Calculations on B-substituted Al₀.₇₅Sc₀.₂₅N in the layered hexagonal phase, kept flat, with B at 8.33% cation-site occupancy (in-plane lattice fixed to that of wurtzite (0001) at +2% biaxial strain, one Al₃₂Sc₁₂B₄N₄₈ special quasirandom structure) with DFT (PBEsol) (remark: not checked against measurements) yield a ΔE vs. wurtzite film of 109.4 meV per formula unit.

Calculations on vacancy-assisted Ag migration in ZrN [Fm-3m] (substituting for N, as a complex with a vacant N site) with RPBE on r2SCAN geometries (remark: not checked against measurements; activation energies built on it missed their lab check) yield a 3D migration barrier of 3.00 eV and an E_saddle,max (solute hops) − E_min (solute–vacancy pair) of 2.40 eV.

With r2SCAN meta-GGA, we obtain for P on Ge's site next to interstitial F in diamond-cubic Ge [Fd-3m] (at the measured lattice, charge 0, atom: P with 4 Ge at 2.40 to 2.62 Å, part of the defect) a ground-state Bader charge of P of -0.60 e.

With transition-state theory on HSE06-D3(BJ)//r2SCAN+rVV10, we obtain for the reaction MoHOBr2* + H2 → MoH2Br2(OH)* on Si(100)-(2×1), with one H on each dimer atom, carrying the product of MoO2Br2 → MoOBr2(H)* + O* (with what it took from the surface in brackets) (1.18 nm² cell, gas at 10 Pa) (remark: not checked against measurements; a higher saddle may lie on the way; with estimated vibrations) a log k (base 10, k in s⁻¹) for the surface reaction from the adsorbed state at 250 °C of -4.6.

With ωB97X-D3(BJ), we obtain for gaseous SiH2=NH (name: silanimine) a Hirshfeld group charge of SiH₂ of 0.34 e and a Hirshfeld group charge of NH of -0.34 e.

Calculations on interstitial F in amorphous In-Ga-Zn oxide (In:Ga:Zn = 2:1:3) (at a site where it rests at charge -1 as a fluoride ion, with F bonded to Zn at 2.00 Å, Zn at 2.23 Å, Fermi level at the conduction band minimum, against ½F2) with HSE06 hybrid DFT (remark: a learned potential made the glass; not checked against measurements; one site in one model) yield a ΔEf (charge -1) of -2.93 eV.

Calculations on Zr_W + H adatom pair in a suspended 2H-WS₂ monolayer with dielectric-dependent range-separated hybrid r2SCAN (remark: depends on the cell's size; the same atoms are lower as another defect; such values missed their lab check) yield a (1+/0) CTL above the VBM of 0.18 eV, a (1+/0) CTL below the CBM of 2.75 eV and a Fermi-level position of the +1/0 charge-state transition, with the vacuum level as zero of -6.25 eV.

With rev-vdW-DF2//r2SCAN+rVV10, we obtain for the reaction O-H* + MoO2Cl2 → O-MoO2Cl* + HCl at a full inhibitor layer of (dimethylamino)trimethylsilane (bound by SiMe3(NMe2) + H* → SiC3H9* + C2H7N; 0.7 per nm²) on methylated a-SiO₂ representing SiOCH, with surface densities of 2.8 nm⁻² for Si-CH₃ and 1.4 nm⁻² for OH (slab cell with a surface area of 1.45 nm²) (remark: not checked against measurements; one patch of a glass that a learned potential made; the slab may have a lower form) an energy of the transition state with respect to the separated reactants of 0.73 eV, a reaction barrier from the adsorbed state of 1.15 eV, a reaction energy to the adsorbed products, relative to the separated reactants of 0.18 eV and a reaction energy from the separated reactants to the separated products of 0.42 eV.

Calculations on the reaction La* + NMe3(g) → La(NMe3)* at a top La atom (originally bonded to 9 F) on LaF₃(0001) (A = 1.33 nm² per surface cell) with RPBE//r2SCAN+rVV10 (remark: not checked against measurements) yield a ligand uptake energy (negative = exothermic) of -0.02 eV.

Calculations on a Ga atom (bonded to 5 O at 1.87 to 1.98 Å) (the higher in coupling of 2 such) in Ga₂O₃ with an amorphous structure (pristine structure from quench run 4) with r2SCAN meta-GGA (remark: such values missed their lab check; a learned potential made the glass; the sign means little, as η is near 1) yield a nuclear quadrupole coupling constant C_Q of ⁷¹Ga of 15.3 MHz and an EFG asymmetry parameter η of 0.96.

With r2SCAN meta-GGA, we obtain for an In atom (neighbours O at 2.04 and 2.05 Å; nearest metal Zn at 3.19 Å; 2.96 Å from the defect) with the most spin in its sphere at an O vacancy holding one H (charge 0; as H on metal; the missing O was bonded to 2 In and 1 Ga; nearest metals Ga at 1.8 Å, In at 2.0 Å, In at 3.0 Å, Zn at 3.1 Å and In at 3.8 Å) in amorphous InGaZnO4 of low density (4.75 g/cm³) (remark: not checked against measurements; a learned potential made the glass; this method's Ga and In couplings were 30 to 70% too small in two measured radicals; the isotropic part lacks core polarization; this form is never the stable one in HSE06) a ¹¹⁵In Fermi contact hyperfine coupling of 6465 MHz, a principal ¹¹⁵In hyperfine coupling constant of least magnitude of 6347 MHz, a second-strongest principal hyperfine coupling to the indium-115 nucleus of 6368 MHz and a principal value of A(¹¹⁵In) with the largest magnitude of 6678 MHz.

Calculations on [Ge(C₂H₄NO₂)(OH)₃(H₂O)] in aqueous solution (distorted octahedral, singlet, ligand bound by 1 amine N and 1 carboxyl O; ligand, in any protonation state: glycinate) with ωB97M-V/SMD//B3LYP-D4 with no outer waters yield a WBI of the Ge–O bond to the ligand's carboxyl group of 0.47, a Wiberg bond index (WBI) for Ge–N(amine) of 0.45, a lowest Ge–OH Wiberg bond index of 0.66, a maximum germanium–hydroxide bond order (Wiberg) of 0.69 and a Ge–OH2 Wiberg bond index of 0.23.

With RPBE on rescaled r2SCAN geometries, we obtain for an added oxygen atom in amorphous Ru₃₇Ta₃₇N₂₆ (no ZPVE, mean of per-cell values) (remark: not checked against measurements; a learned potential made the glass) an absorption energy per atom at the most stable site relative to triplet-state O₂ gas of -2.73 eV.

Calculations on H2O adsorbed on a full inhibitor layer of ethanol (bound by EtOH → C2H5O* + ½ H2; 4.7 per nm²) on bare Cu(111) (1.48 nm² cell) with transition-state theory on optB88-vdW//r2SCAN+rVV10 (remark: r2SCAN+rVV10 missed its lab check on layers' densities and losses; includes a rearrangement of the surface) yield an Arrhenius Ea for molecular desorption at 250 °C of 0.41 eV, a common logarithm of k_des in s⁻¹ for the molecularly adsorbed species leaving intact at 150 °C of 12.0 and a common logarithm of k_des in s⁻¹ for the molecularly adsorbed species leaving intact at 250 °C of 13.0.

Calculations on gaseous CrH2 (name: chromium dihydride) with ωB97M-V//ωB97X-D3(BJ) yield a ground-state 2S + 1 value of 5.

With r2SCAN meta-GGA, we obtain for Ta(Be) in wurtzite BeO a nearest-neighbor Ta-O distance (charge state +3) of 1.85 angstrom, a Ta off-site displacement, q = +3 of 0.20 angstrom, a nearest-neighbor Ta-O distance (charge state +2) of 1.86 angstrom, a Ta off-site displacement, q = +2 of 0.27 angstrom, a nearest-neighbor Ta-O distance (charge state +1) of 1.96 angstrom and a Ta off-site displacement, q = +1 of 0.23 angstrom.